Q: What does r2SCAN give for Ni2ZnGeSi (space group P3m1)?
A: The K0 is 151 GPa.

Q: What does r2SCAN give for WCoP (space group P-62m)?
A: The K0 is 286 GPa.